{"compound": "Cu₂NiSe₂", "space_group": "Ibam, orthorhombic", "method": "r2SCAN meta-GGA", "Cu 3d partial density of states at the Fermi level per eV per Cu atom": 0.38, "Ni 3d partial density of states at the Fermi level per eV per Ni atom": 1.04, "Se 4p partial density of states at the Fermi level per eV per Se atom": 0.73}